Simulation summary

SrMoAsO<sub>6</sub> in No. 149 by vdW-DF2 → density of electronic states g(E) within roughly 0.2 eV on either side of the Fermi level 0.306 states/eV per atom
RhNaF₆ in R3̄, biaxial ε_∥ = -0.8%, (0001) plane by MS0 → density of electronic states g(E) within roughly 0.2 eV on either side of the Fermi level 0.625 states/eV per atom, spin polarisation in the vicinity of the Fermi level -100 %, largest local spin magnetic moment μ<sub>spin</sub> 1.198 μ_B
Nb8Al in Fmmm by mBEEF → density of electronic states g(E) within roughly 0.2 eV on either side of the Fermi level 0.960 states/eV per atom
Y<sub>2</sub>ScZrP<sub>4</sub> in No. 10 by optB88-vdW → density of electronic states g(E) within roughly 0.2 eV on either side of the Fermi level 0.226 states/eV per atom
V<sub>2</sub>MoAl in No. 131 by LDA → density of electronic states g(E) within roughly 0.2 eV on either side of the Fermi level 1.369 states/eV per atom
Na<sub>2</sub>Rh in No. 225, pressure: 2 GPa by PBEsol → density of electronic states g(E) within roughly 0.2 eV on either side of the Fermi level 1.817 states/eV per atom, mean Fermi velocity ⟨v<sub>F</sub>⟩ 1.380 10⁵ m/s, largest local spin magnetic moment μ<sub>spin</sub> 0.000 μ_B, spin polarisation in the vicinity of the Fermi level -50.86 %
GdCu2In in Fm-3m by AM05 → density of electronic states g(E) within roughly 0.2 eV on either side of the Fermi level 0.382 states/eV per atom, mean Fermi velocity ⟨v<sub>F</sub>⟩ 6.094 10⁵ m/s, spin polarisation in the vicinity of the Fermi level -20.67 %, largest local spin magnetic moment μ<sub>spin</sub> 6.943 μ_B
fluorite-type PtSn<sub>2</sub>, (110) in-plane biaxial strain of -1.2% by OFR2 → density of electronic states g(E) within roughly 0.2 eV on either side of the Fermi level 0.333 states/eV per atom, mean Fermi velocity ⟨v<sub>F</sub>⟩ 8.739 10⁵ m/s, strain energy 3.215 meV/atom, average in-plane normal stress (+ tensile, − compressive) -1.365 GPa
Sr<sub>2</sub>LuWO<sub>6</sub> in No. 12 by MS-B86bl → density of electronic states g(E) within roughly 0.2 eV on either side of the Fermi level 0.362 states/eV per atom
CoTe<sub>5</sub> in No. 10, pressure: 2 GPa by BEEF-vdW → density of electronic states g(E) within roughly 0.2 eV on either side of the Fermi level 0.601 states/eV per atom
NbCu<sub>2</sub> in No. 191, constrained to the NbAu<sub>2</sub> lattice by PBEsol → density of electronic states g(E) within roughly 0.2 eV on either side of the Fermi level 0.417 states/eV per atom, mean Fermi velocity ⟨v<sub>F</sub>⟩ 3.921 10⁵ m/s, ħω_p (directional average) 3.903 eV, intraband plasma frequency ω<sub>p</sub> (E ∥ ab) 2.084 eV, bare c-axis plasma frequency ω<sub>p</sub>,c 6.083 eV, direction-averaged resistivity scaling figure of merit (ρ<sub>0λ</sub>) 19.78 10⁻¹⁶ Ω m²
HfRh2Zn in Fm-3m by HISS → density of electronic states g(E) within roughly 0.2 eV on either side of the Fermi level 0.096 states/eV per atom
Nb2W in I4/mmm by WC → density of electronic states g(E) within roughly 0.2 eV on either side of the Fermi level 0.977 states/eV per atom, mean Fermi velocity ⟨v<sub>F</sub>⟩ 5.224 10⁵ m/s
ordered PbSn<sub>0.5</sub>Si<sub>0.5</sub>As<sub>2</sub> in No. 82, constrained to the Cd<sub>2</sub>SnSiAs<sub>4</sub> lattice by r2SCAN → density of electronic states g(E) within roughly 0.2 eV on either side of the Fermi level 0.241 states/eV per atom
Hf4N in Pm-3m, -1.5% uniaxial strain along [001] by revTPSS → density of electronic states g(E) within roughly 0.2 eV on either side of the Fermi level 0.861 states/eV per atom, strain energy 2.475 meV/atom, uniaxial stress (tension positive) -3.013 GPa
Be<sub>5</sub>Sc in No. 191 by HISS → density of electronic states g(E) within roughly 0.2 eV on either side of the Fermi level 0.183 states/eV per atom
RuCu2Al in F-43m by HSE06 → density of electronic states g(E) within roughly 0.2 eV on either side of the Fermi level 0.228 states/eV per atom, mean Fermi velocity ⟨v<sub>F</sub>⟩ 7.606 10⁵ m/s, Voigt–Reuss–Hill shear modulus 68.30 GPa, VRH Young's modulus 181.5 GPa, elastic stiffness constant C<sub>11</sub> 218.8 GPa, elastic stiffness constant C<sub>12</sub> 155.3 GPa
TaCoRh<sub>2</sub> in No. 123 by BEEF-vdW → density of electronic states g(E) within roughly 0.2 eV on either side of the Fermi level 0.743 states/eV per atom, mean Fermi velocity ⟨v<sub>F</sub>⟩ 3.714 10⁵ m/s
HgPdAu<sub>6</sub> in No. 139 by MS0 (remark: doubtful) → density of electronic states g(E) within roughly 0.2 eV on either side of the Fermi level 0.325 states/eV per atom
HfZrMoRh in No. 99 by vdW-DF2 → density of electronic states g(E) within roughly 0.2 eV on either side of the Fermi level 0.864 states/eV per atom, mean Fermi velocity ⟨v<sub>F</sub>⟩ 3.235 10⁵ m/s
SrZn<sub>2</sub>GaSi in No. 107 by HSE12s → density of electronic states g(E) within roughly 0.2 eV on either side of the Fermi level 0.205 states/eV per atom, Voigt–Reuss–Hill shear modulus 52.24 GPa, VRH Young's modulus 121.9 GPa, elastic stiffness constant C<sub>11</sub> 120.8 GPa, elastic stiffness constant C<sub>12</sub> 28.74 GPa, elastic stiffness constant C<sub>13</sub> 28.77 GPa
D022 TaNi<sub>3</sub> by BEEF-vdW → density of electronic states g(E) within roughly 0.2 eV on either side of the Fermi level 0.388 states/eV per atom, mean Fermi velocity ⟨v<sub>F</sub>⟩ 4.302 10⁵ m/s
Mg6LaZr in P4/mmm by r2SCAN → density of electronic states g(E) within roughly 0.2 eV on either side of the Fermi level 0.549 states/eV per atom
C<sub>5</sub>Sn<sub>3</sub> in No. 160 by r2SCAN → density of electronic states g(E) within roughly 0.2 eV on either side of the Fermi level 0.133 states/eV per atom